MgZnO2 [Cm] by r²SCAN → mean atomic volume 12 Å3/atom